Task: estimate the r²SCAN on r²SCAN+rVV10 geometries result for an m-ZrO2 (001) slab in vacuum (P21/c, 6 cation layers) ((2×1) surface supercell, unpassivated, 2 Y_Zr + 1 V_O per 54 Å², dopants in the central layers) (remark: not checked against measurements; the doped film is only metastable).
Answer: solution energy (taking up bixbyite Y2O3 and giving off monoclinic ZrO2) 0.516 eV per Y and magnitude of the change on doping in the vacuum-level step 0.06 eV